{"compound": "C12H11IO4", "space_group": "P-1", "method": "r2SCAN+rVV10", "C44 [GPa]": 9.7, "C55 [GPa]": 2.2, "C66 [GPa]": 3.7, "C14 [GPa]": -0.6, "C15 [GPa]": 0.9, "C16 [GPa]": 2.2}
{"compound": "ZrGeTeSe3", "space_group": "Cmc2_1", "method": "r2SCAN+rVV10", "C11 [GPa]": 109, "C12 [GPa]": 11.5, "C13 [GPa]": 14.4, "C22 [GPa]": 25.3, "C23 [GPa]": 17.3, "C33 [GPa]": 63.5}